- wurtz-stannite Cu₂ZnSiS₄, Sb-for-Cu substitution (Sb_Cu), 1 of 8 replaced: DFT (PBEsol) computed widest band gap in the vicinity of the Fermi level 0.597 eV, computed occupied-unoccupied gap 0.597 eV; vs experimental value: undoped Cu2ZnSiS4 (orthorhombic, wurtzite-derived, Pmn21): band gap 3.04 eV
- Sr₅Sn₂, (001) thin film, t ≈ 8 Å, outermost Sn atoms replaced with Pb: WC electron affinity χ 2.95 eV